DFT results

Crystal; Space group; Case; Method; Remark; Surface energy [J m⁻²]
monoclinic Li2HfSe3 (131) surface; C2/m; -; r2SCAN+rVV10; -; 0.6
orthorhombic LaV3O9 (110) surface; C222_1; -; r²SCAN; -; 0.4
monoclinic CrReOF5·4H2O (101) surface; P2_1; -; r2SCAN+U+rVV10; -; 0.6
cubic Pb3SiTe4 (110) surface; Pm-3m; -; r2SCAN+rVV10; perhaps lowered by a distortion; 0.3
SrTeO3; P21/m; (001) surface; r²SCAN; -; 0.2
orthorhombic Rb2CrF5 (001) surface; Pnma; -; r2SCAN+rVV10; -; 0.3
Fe2Ir3; R-3m; (0001) surface; r²SCAN; -; 1.8
sulvanite Cu3VS4; P-43m; (311) surface; r²SCAN; may be polar; 0.7
AuInI4; I-4; (001) surface; r2SCAN+rVV10; -; 0.1
Zn5TeSe4; R3m; (11-20) surface; r2SCAN+rVV10; -; 0.5
monoclinic CuCdGaS3 (51-2) surface; Cm; -; r²SCAN; -; 0.5
tetragonal Fe3Co4Ge (001) surface; P4/mmm; -; r²SCAN; -; 2.4
Zr5Bi; R32; (10-11) surface; r²SCAN; -; 1.5
rhombohedral RbTbO2 (10-17) surface; R-3m; -; r2SCAN+rVV10; -; 0.8
Na2MgBr4; Cmmm; (201) surface; r²SCAN; -; 0.1
monoclinic Y2MnCrO6 (211) surface; P2_1/c; -; r²SCAN; -; 1.4
monoclinic SrIn2I8 (010) surface; C2/m; -; r2SCAN+rVV10; -; 0.1
triclinic Bi2FeGaO6 (111) surface; P1; -; r2SCAN+U; may be polar; 0.9
cotunnite-type SrH2; Pnma; (001) surface; r2SCAN+rVV10; -; 0.7
rhombohedral Fe6Co (01-12) surface; R-3m; -; r²SCAN; -; 2.6
SrAl2Sb2O7; R32; (0001) surface; r²SCAN; -; 0.8
orthorhombic Lu6Ni2Ga (110) surface; Immm; NM calculation; r²SCAN; -; 1.3
Lu6Mn23; Fm-3m; (311) surface; r²SCAN; -; 1.8
cubic NaTl2InF6 (110) surface; Fm-3m; -; r²SCAN; -; 0.3